Within r²SCAN, CuBe₂GaS₄ (I4̄2m, #121) is found to have a lowest E_f (antisite pair) of 0.23 eV.